Ni4Ta3 (I4/mmm) / vdW-DF-C09 / density of states within about 0.2 eV of the Fermi level 0.514 states/eV per atom
(100)-oriented Sn2Ir2Ba surface (P4/nmm), 6.8 Å film / optB88-vdW / density of states within about 0.2 eV of the Fermi level 0.508 states/eV per atom
(10-10)-oriented Sn2Ga3PtY3 surface (P-62m), 12.5 Å film / SG4 (remark: doubtful) / density of states within about 0.2 eV of the Fermi level 0.392 states/eV per atom
SnAg8 (I4/mmm) / HSE06 (remark: doubtful) / density of states within about 0.2 eV of the Fermi level 0.195 states/eV per atom
(11-20)-oriented ZnPd2Mg6 surface (P-3m1), 9.2 Å film / r2SCAN+SOC (remark: doubtful) / density of states within about 0.2 eV of the Fermi level 0.354 states/eV per atom
Cu2Ni3Ru (P3m1) / r2SCAN / density of states within about 0.2 eV of the Fermi level 0.956 states/eV per atom / spin polarisation near the Fermi level -39.05 % / largest spin moment on one atom 0.825 μB
TaZrHf2S8 (C2/m), two-dimensional structure, 2 layers / HSE06+D3(BJ) / density of states within about 0.2 eV of the Fermi level 0.354 states/eV per atom
RuCr8 (I4/mmm) / PBEsol / density of states within about 0.2 eV of the Fermi level 0.972 states/eV per atom / shear modulus (Hill average) 124.2 GPa / Young's modulus (Hill average) 325.7 GPa / elastic constant C11 490.9 GPa / elastic constant C12 193.2 GPa / elastic constant C13 176.2 GPa
(010)-oriented Hf3Co2Ge4 surface (C2/m), 6.0 Å film / HSE06 / density of states within about 0.2 eV of the Fermi level 0.302 states/eV per atom / spin polarisation near the Fermi level -8.64 % / largest spin moment on one atom 1.779 μB
In2GaAs2Sb (P-3m1), (10-10) surface, 10.2 Å film / vdW-DF2 (remark: doubtful) / density of states within about 0.2 eV of the Fermi level 0.345 states/eV per atom
(11-20)-oriented ordered InAs0.2Sb0.8 surface (R-3m), 6.3 Å film / PBEsol (remark: doubtful) / density of states within about 0.2 eV of the Fermi level 0.408 states/eV per atom
LaIr2Al2 (P4/nmm), (100) surface, 12.8 Å film / r2SCAN / density of states within about 0.2 eV of the Fermi level 0.544 states/eV per atom